{"compound": "Na2NbO4Ta", "space_group": "#164", "method": "DFT (r2SCAN)", "volumetric mass density [g cm⁻³]": 7.34, "decomposition energy (negative if stable) [meV atom⁻¹]": 9, "cohesive energy E_c [eV atom⁻¹]": 5.94}